{"compound": "cubic BAs", "space_group": "F-43m", "system": "Be on B's site next to interstitial H, in its lowest form at each charge", "method": "HSE06 hybrid DFT", "remark": "not checked against measurements", "minimum principal component of the elastic dipole tensor for q = 0 (positive = expansive) [eV]": 6.9, "P2 (q = 0), elastic dipole tensor eigenvalue with P1 ≤ P2 ≤ P3 (positive for expansion) [eV]": 9.4, "largest eigenvalue of the defect force-dipole tensor at charge 0 (positive when the defect expands the lattice) [eV]": 9.5}
{"compound": "4H-silicon carbide", "system": "complex formed by an As substitutional on Si and a S substitutional on C (AsSi–SC), in its lowest form at each charge", "method": "HSE06 hybrid DFT", "remark": "the pair may not be bound; not checked against measurements", "lowest principal value of the defect elastic dipole, q = +2, Fermi energy at the valence-band maximum (expansion positive) [eV]": 15.2, "P2 (principal elastic dipole components ordered P1 ≤ P2 ≤ P3, positive = expansive), q = +2, EF = E_VBM [eV]": 21.2, "largest eigenvalue of the defect force-dipole tensor at charge +2, with the Fermi level at the valence band edge (positive when the defect expands the lattice) [eV]": 21.2}
{"compound": "sapphire (alumina)", "system": "complex formed by a Ge substitutional on Al and a Ge substitutional on Al (GeAl–GeAl), in its lowest form at each charge", "method": "DD-r²SCAN", "remark": "the pair may not be bound; not checked against measurements", "lowest principal value of the defect elastic dipole, q = -2, Fermi energy at the valence-band maximum (expansion positive) [eV]": 16.2, "P2 (principal elastic dipole components ordered P1 ≤ P2 ≤ P3, positive = expansive), q = -2, EF = E_VBM [eV]": 54.4, "largest eigenvalue of the defect force-dipole tensor at charge -2, with the Fermi level at the valence band edge (positive when the defect expands the lattice) [eV]": 58.2}
{"compound": "polar orthorhombic hafnium oxide", "space_group": "Pca2₁", "system": "complex formed by a C substitutional on O and a La substitutional on Hf (CO–LaHf), in its lowest form at each charge", "method": "HSE06 hybrid DFT", "remark": "not checked against measurements", "lowest principal value of the defect elastic dipole, q = -1, Fermi energy at the valence-band maximum (expansion positive) [eV]": 15.2, "P2 (principal elastic dipole components ordered P1 ≤ P2 ≤ P3, positive = expansive), q = -1, EF = E_VBM [eV]": 20.2, "largest eigenvalue of the defect force-dipole tensor at charge -1, with the Fermi level at the valence band edge (positive when the defect expands the lattice) [eV]": 33.6}
{"compound": "CuAu-I ordered InGaAs₂", "system": "complex formed by a S substitutional on As and an interstitial H atom (S_As–Hᵢ), an ordered alloy, in its lowest form at each charge", "method": "HSE06 hybrid DFT", "remark": "the pair may not be bound; not checked against measurements", "lowest principal value of the defect elastic dipole, q = +2, Fermi energy at the valence-band maximum (expansion positive) [eV]": 1.2, "P2 (principal elastic dipole components ordered P1 ≤ P2 ≤ P3, positive = expansive), q = +2, EF = E_VBM [eV]": 5.6, "largest eigenvalue of the defect force-dipole tensor at charge +2, with the Fermi level at the valence band edge (positive when the defect expands the lattice) [eV]": 11.0}
{"compound": "hexagonal gallium nitride", "system": "complex formed by a Ca substitutional on Ga and a Sn substitutional on Ga (CaGa–SnGa), in its lowest form at each charge", "method": "HSE06 hybrid DFT", "remark": "not checked against measurements", "minimum principal component of the elastic dipole tensor for q = 0 (positive = expansive) [eV]": 17.4, "P2 (q = 0), elastic dipole tensor eigenvalue with P1 ≤ P2 ≤ P3 (positive for expansion) [eV]": 23.1, "largest eigenvalue of the defect force-dipole tensor at charge 0 (positive when the defect expands the lattice) [eV]": 23.4}
{"compound": "beta-Ga2O3", "space_group": "C2/m", "system": "Zn on Ga's site next to Zr on Ga's site, in its lowest form at each charge", "method": "DD-r²SCAN", "remark": "not checked against measurements", "minimum principal component of the elastic dipole tensor for q = 0 (positive = expansive) [eV]": 13.9, "P2 (q = 0), elastic dipole tensor eigenvalue with P1 ≤ P2 ≤ P3 (positive for expansion) [eV]": 15.7, "largest eigenvalue of the defect force-dipole tensor at charge 0 (positive when the defect expands the lattice) [eV]": 15.8}
{"compound": "cubic Y2O3", "space_group": "Ia-3", "system": "Al on Y's site next to a vacancy of O, in its lowest form at each charge", "method": "HSE06 hybrid DFT", "remark": "not checked against measurements", "minimum principal component of the elastic dipole tensor for q = 0 (positive = expansive) [eV]": -10.2, "P2 (q = 0), elastic dipole tensor eigenvalue with P1 ≤ P2 ≤ P3 (positive for expansion) [eV]": -6.8, "largest eigenvalue of the defect force-dipole tensor at charge 0 (positive when the defect expands the lattice) [eV]": -5.8}
{"compound": "zinc-blende gallium phosphide", "system": "complex formed by a S substitutional on P and the Ga vacancy (SP–VGa), in its lowest form at each charge", "method": "DD-r²SCAN", "remark": "not checked against measurements", "lowest principal value of the defect elastic dipole, q = -1, Fermi energy at the valence-band maximum (expansion positive) [eV]": -9.5, "P2 (principal elastic dipole components ordered P1 ≤ P2 ≤ P3, positive = expansive), q = -1, EF = E_VBM [eV]": -3.7, "largest eigenvalue of the defect force-dipole tensor at charge -1, with the Fermi level at the valence band edge (positive when the defect expands the lattice) [eV]": -2.4}
{"compound": "rutile SnO2", "space_group": "P42/mnm", "system": "N on O's site next to Zn on Sn's site, in its lowest form at each charge", "method": "r2SCAN meta-GGA", "remark": "not checked against measurements", "lowest principal value of the defect elastic dipole, q = +3, Fermi energy at the valence-band maximum (expansion positive) [eV]": 1.5, "P2 (principal elastic dipole components ordered P1 ≤ P2 ≤ P3, positive = expansive), q = +3, EF = E_VBM [eV]": 11.0, "largest eigenvalue of the defect force-dipole tensor at charge +3, with the Fermi level at the valence band edge (positive when the defect expands the lattice) [eV]": 16.7}
{"compound": "wurtzite AlN", "space_group": "P63mc", "system": "Si on Al's site next to Zr on Al's site, in its lowest form at each charge", "method": "HSE06 hybrid DFT", "remark": "not checked against measurements", "minimum principal component of the elastic dipole tensor for q = 0 (positive = expansive) [eV]": 4.2, "P2 (q = 0), elastic dipole tensor eigenvalue with P1 ≤ P2 ≤ P3 (positive for expansion) [eV]": 10.2, "largest eigenvalue of the defect force-dipole tensor at charge 0 (positive when the defect expands the lattice) [eV]": 14.1}
{"compound": "monoclinic zirconia", "space_group": "P2₁/c", "system": "complex formed by a Nb substitutional on Zr and a Si substitutional on Zr (NbZr–SiZr), in its lowest form at each charge", "method": "r2SCAN meta-GGA", "remark": "the supercell may bias an open shell's anisotropy; not checked against measurements", "lowest principal value of the defect elastic dipole, q = -1, Fermi energy at the valence-band maximum (expansion positive) [eV]": -15.9, "P2 (principal elastic dipole components ordered P1 ≤ P2 ≤ P3, positive = expansive), q = -1, EF = E_VBM [eV]": 4.4, "largest eigenvalue of the defect force-dipole tensor at charge -1, with the Fermi level at the valence band edge (positive when the defect expands the lattice) [eV]": 9.0}